DFT results

- SiH2SiH2 on Mo(111): rev-vdW-DF2 minimum adsorbate–surface Si–Mo distance 2.55 angstrom, minimum adsorbate–surface H–Mo distance 1.94 angstrom, longest intra-adsorbate Si-H bond length 1.62 angstrom, intra-adsorbate Si–Si bond length 2.50 angstrom